Task: estimate the transition-state theory on r2SCAN+rVV10 result for WOCl4 adsorbed on a full inhibitor layer of aniline (bound by aniline → C6H6N* + ½ H2; 4.5 per nm²) on bare TiN(100) (1.78 nm² cell) (remark: not checked against measurements; the adsorbed precursor is ionized, so this holds only at about one per cell; with estimated vibrations).
Answer: activation energy of non-dissociative desorption at 400 °C (Arrhenius) 0.83 eV, log10(A_des / s⁻¹) for molecular desorption at 400 °C 16.7, log10 k_des (k_des in s⁻¹) for desorption of the intact molecule at 250 °C 8.7, log10 k_des (k_des in s⁻¹) for desorption of the intact molecule at 400 °C 10.5 and log10 k_des (k_des in s⁻¹) for desorption of the intact molecule at 550 °C 11.6

Q: What does transition-state theory on r2SCAN+rVV10 give for H2O adsorbed on a full inhibitor layer of benzotriazole (bound by benzotriazole + OH* → C6H4N3* + H2O; 4.2 per nm²) on amorphous HfO2 with 6.7 OH per nm² (1.19 nm² cell) (remark: this method missed its lab check on layers' densities and losses; one patch of a glass that a learned potential made)?
A: The activation energy of non-dissociative desorption at 250 °C (Arrhenius) is 0.99 eV, the log10(A_des / s⁻¹) for molecular desorption at 250 °C is 16.6, the log10 k_des (k_des in s⁻¹) for desorption of the intact molecule at 150 °C is 4.8, the log10 k_des (k_des in s⁻¹) for desorption of the intact molecule at 250 °C is 7.0, the log10 k_des (k_des in s⁻¹) for desorption of the intact molecule at 350 °C is 8.6 and the log10 k_des (k_des in s⁻¹) for desorption of the intact molecule at 450 °C is 9.6.

Task: estimate the transition-state theory on rev-vdW-DF2//r2SCAN+rVV10 result for the reaction Ru(cymene)(chd·H)* + H2 → RuH(cymene)* + chd·H2 on β-Si3N4(0001) with 6.0 OH and 6.0 NH per nm², carrying the product of O-H* + Ru(cymene)(chd) → O-Ru(cymene)(chd·H)* (1.50 nm² surface unit cell, gas-phase pressure of 10 Pa) (remark: not checked against measurements; a lower path may exist; the saddle may be that of another motion; the slab has a lower form).
Answer: log10 of the site-normalised net rate (s⁻¹) at 150 °C, parallel reactions not considered -2.8, log10 of the site-normalised net rate (s⁻¹) at 250 °C, parallel reactions not considered -1.3, log10 of the site-normalised net rate (s⁻¹) at 350 °C, parallel reactions not considered -0.3 and log10 of the site-normalised net rate (s⁻¹) at 450 °C, parallel reactions not considered 0.5

Q: What does transition-state theory on optB88-vdW//r2SCAN+rVV10 give for the reaction HfCl4 → HfCl3* + Cl* at a full inhibitor layer of CF3C2H4SH (bound by CF3C2H4SH → C3H4SF3* + ½ H2; 5.7 per nm²), less one molecule per cell, on clean ruthenium (0001) surface (1.57 nm² surface unit cell, gas-phase pressure of 10 Pa) (remark: not checked against measurements; from a constrained structure, not a true saddle; the inhibitors move aside, over an unknown barrier; the product can fall back, so it assumes a further step that takes 1 s; the reference layer relaxed to a lower form; the top may be a constrained point on the way into the layer; with estimated vibrations)?
A: The log10 of the site-normalised net rate (s⁻¹) at 150 °C, parallel reactions not considered is -8.6, the log10 of the site-normalised net rate (s⁻¹) at 250 °C, parallel reactions not considered is -9.2 and the log10 of the site-normalised net rate (s⁻¹) at 350 °C, parallel reactions not considered is -9.8.

Task: estimate the transition-state theory on r2SCAN+rVV10 result for H2 adsorbed on amorphous MoO3 with 4.1 OH per nm² (a model of molybdenum's native oxide), carrying the product of O-H* + Ru(tmm)(CO)3 → O-Ru(CO)3(tmm·H)* (1.46 nm² cell, gas at 10 Pa) (remark: not checked against measurements; one patch of a glass that a learned potential made).
Answer: base-10 logarithm of the equilibrium fractional coverage of the intact adsorbate at 250 °C, without reactions -5.8

Q: What does transition-state theory on ωB97M-V//r2SCAN+rVV10 give for the reaction O-H* + TiI4 → O-TiI3* + HI at a full inhibitor layer of (dimethylamino)trimethylsilane (bound by SiMe3(NMe2) + H* → SiC3H9* + C2H7N; 0.7 per nm²) on methylated a-SiO2 slab modeling SiOCH, bearing 2.8 Si-CH3 groups and 1.4 OH groups per nm² (1.45 nm² surface unit cell, gas-phase pressure of 10 Pa) (remark: not checked against measurements; one patch of a glass that a learned potential made; the slab may have a lower form; with estimated vibrations)?
A: The log10 of the site-normalised net rate (s⁻¹) at 250 °C, parallel reactions not considered is -4.3, the log10 of the site-normalised net rate (s⁻¹) at 400 °C, parallel reactions not considered is -3.4 and the log10 of the site-normalised net rate (s⁻¹) at 550 °C, parallel reactions not considered is -2.8.

Task: estimate the rev-vdW-DF2//r2SCAN+rVV10 result for the reaction C8H18O3P* + H2O → OctPO3H2 + OH* at a full inhibitor layer of octylphosphonic acid (bound by OctPO3H2 → PC8H18O3* + ½ H2; 5.4 per nm²) on clean copper (111) surface (1.48 nm² periodic slab model) (remark: r2SCAN+rVV10 missed its lab check on layers' densities and losses; a higher saddle may lie on the way; an unconfirmed saddle; other bonds change too).
Answer: transition-state energy relative to the separated reactants 0.56 eV

Task: estimate the r2SCAN+rVV10 result for the reaction O-H* + GaCl3 → O-GaCl2* + HCl at a full inhibitor layer of aniline (bound by aniline + OH* → C6H6N* + H2O; 4.5 per nm²) on amorphous Al2O3 with 7.2 OH per nm² (1.11 nm² cell) (remark: one patch of a glass that a learned potential made; the slab has a lower form).
Answer: Bader partial charge on the reacting H atom in the transition-state structure 0.57 e, Bader partial charge on the reacting Ga atom in the transition-state structure 1.78 e and Bader partial charge on the reacting Cl atom in the transition-state structure -0.62 e

Task: estimate the transition-state theory on optB88-vdW//r2SCAN+rVV10 result for the reaction Mo(CO)6 → Mo(CO)5* + CO* on bare NiSi(010), in the setting Pnma, whose b is the shortest axis (1.13 nm² cell, gas at 10 Pa) (remark: r2SCAN+rVV10 missed its lab check on sticking probabilities; a lower path may exist; the product can fall back, so it assumes a further step that takes 1 s; the slab has a lower form).
Answer: log10 of the site-normalised net rate (s⁻¹) at 150 °C, parallel reactions not considered 1.0, log10 of the site-normalised net rate (s⁻¹) at 250 °C, parallel reactions not considered 0.7, log10 of the site-normalised net rate (s⁻¹) at 350 °C, parallel reactions not considered -0.1 and log10 of the site-normalised net rate (s⁻¹) at 450 °C, parallel reactions not considered -1.9

Q: What does transition-state theory on r2SCAN+rVV10 give for the reaction MoCl5 → MoCl4* + Cl* at a full inhibitor layer of aniline (bound by aniline → C6H6N* + ½ H2; 3.9 per nm²), less one molecule per cell, on (110) face of molybdenum with a half monolayer of atomic oxygen adsorbed in threefold hollow positions (2×1 periodicity) (1.82 nm² surface unit cell, gas-phase pressure of 10 Pa) (remark: not checked against measurements; the adsorbed precursor is ionized, so this holds only at about one per cell; the product can fall back, so it assumes a further step that takes 1 s; with estimated vibrations)?
A: The log10 of the site-normalised net rate (s⁻¹) at 250 °C, parallel reactions not considered is 4.1, the log10 of the site-normalised net rate (s⁻¹) at 400 °C, parallel reactions not considered is 1.8 and the log10 of the site-normalised net rate (s⁻¹) at 550 °C, parallel reactions not considered is -1.1.

Task: estimate the r2SCAN+rVV10 result for the reaction Ru(tmm)(CO)3 → Ru(tmm)(CO)2* + CO (Ru(tmm)(CO)3 = tricarbonyl(trimethylenemethane)ruthenium) at a full inhibitor layer of 3-hexyne (bound by hexyne + H* → C6H11*; 2.8 per nm²), less one molecule per cell, on wurtzite CoO(0001) with 5.7 bridging OH per nm² (a model of cobalt's native oxide) (1.40 nm² cell) (remark: an unconfirmed saddle).
Answer: Bader partial charge on the reacting O atom in the transition-state structure -1.20 e, Bader partial charge on the reacting Ru atom in the transition-state structure 0.91 e and Bader partial charge on the reacting C atom in the transition-state structure 0.91 e

Task: estimate the optB88-vdW//r2SCAN+rVV10 result for dicarbonyl(methylcyclopentadienyl)(nitrosyl)molybdenum adsorbed on a full inhibitor layer of butanethiol (bound by BuSH → C4H9S* + ½ H2; 6.1 per nm²) on bare W(110) (1.48 nm² cell) (remark: not checked against measurements).
Answer: energy change on adsorption of the intact molecule (negative if bound) -0.58 eV

Task: estimate the transition-state theory on ωB97M-V//r2SCAN+rVV10 result for tricarbonyl(trimethylenemethane)ruthenium adsorbed on a full inhibitor layer of ethanol (bound by EtOH + OH* → C2H5O* + H2O; 4.5 per nm²), less one molecule per cell, on hydroxylated monoclinic ZrO2(-111) with 4.5 bridging OH nm⁻² (1.33 nm² periodic slab model) (remark: not checked against measurements; with estimated vibrations).
Answer: activation energy of non-dissociative desorption at 250 °C (Arrhenius) 0.89 eV, log10 k_des (k_des in s⁻¹) for desorption of the intact molecule at 150 °C 6.8, log10 k_des (k_des in s⁻¹) for desorption of the intact molecule at 250 °C 8.9 and log10 k_des (k_des in s⁻¹) for desorption of the intact molecule at 350 °C 10.2

Q: What does r2SCAN+rVV10 give for the reaction Hf(NMe2)4 → C8H23HfN4* + H* (by C-H scission; Hf(NMe2)4 = tetrakis(dimethylamido)hafnium) at a full inhibitor layer of butanal (bound by butanal → C4H7O* + ½ H2; 6.1 per nm²), less one molecule per cell, on clean cobalt (0001) surface (1.47 nm² periodic slab model) (remark: an unconfirmed saddle; the inhibitors move aside, over an unknown barrier; the reference layer relaxed to a lower form)?
A: The TS bond length of the reacting C–H pair is 1.86 Å, the TS bond length of the reacting H–Co pair is 1.70 Å and the TS bond length of the reacting C–Co pair is 3.16 Å.